compound, case, functional, remark, result
a Si dangling bond (backed by three Si) with added O near the interface of HfSiO4 on Si(001), "0.6 Å into the Si from interface 2, the lower (001) face of Si against HfSiO4", TASK, one site in one model; one charge is only metastable; a lower structure may be missing; the passivant also bonds to other atoms; the defect moves or rebonds away from this site; its rebonding leaves an atom further out short of a bond; the same calculation in HSE06 missed its lab check, transition level above valence band of Si (+1/0) -0.29 eV
N on Si's site near the interface of HfO2 on Si(001), "2.1 Å into the Si from interface 1, the upper (001) face of Si against HfO2", HSE06, one site in one model; includes a wider rearrangement of the stack; this method missed its lab check, transition level above valence band of Si (0/-1) 0.71 eV
interstitial H near the interface of SiO2 on Si(001), "2.7 Å into the amorphous SiO2 from interface 1, bonded to 1 O at charge +1, bonded to 1 Si at charge -1", HSE06, one site in one model; a metastable level; this method missed its lab check, transition level above valence band of Si (0/-1) 0.54 eV; transition level below conduction band of Si (0/-1) 0.59 eV; transition level above valence band of amorphous SiO2 (0/-1) 4.18 eV; transition level below conduction band of amorphous SiO2 (0/-1) 3.29 eV